Calculated properties

formula	space group	method	net moment [μB per atom]
trigonal NaCoMoCl6	P312	r²SCAN+U	0.00
Na5Li6Bi4	P-43m	r²SCAN	0.00